Simulation summary

- CdF2 (cadmium(II) fluoride) (P42/mnm, No. 136), In substitutional on Cd (In_{Cd}), site fraction 1/8: HSE06 calculated widest gap in the density of states around E_F 4.455 eV, calculated HOMO-LUMO gap 0.000 eV; vs experimental value: undoped CdF2 (Fm-3m): band gap 8.0 eV (approximate)
- VPd2Cu, (110) slab, thickness ≈ 8 Å, Au substituted for the outermost Cu: PBEsol density of electronic states g(E) within roughly 0.2 eV on either side of the Fermi level 0.877 states/eV per atom